1. AlLaO₃ (Imma): MACE-MPA-0 (machine-learned potential) relative energy vs. the R-3c polymorph 0.10 meV per atom